In experiments on CsDyCdSe3 (Cmcm), the band gap is 2.57 eV (single crystal, (010) face). Calculations on CsDyCdSe₃ (Cmcm) (r2SCAN+rVV10 optimized structure) with HSE (remark: 4f levels left out) yield a theoretical band gap of 3.12 eV.